Computed values

* diamond cubic Si, Sn_Si-F_i pair, charge 0, spin 1/2, about Cs symmetry, nucleus: Si with 4 Si at 2.36 Å, 4.45 Å from the atom with the most spin, mean of 3 alike: DD-PBE0 on HSE06 geometries (remark: this charge is never the stable one; probably depends on the cell's size) N↑ − N↓ in the atom's Voronoi cell 0.005 electrons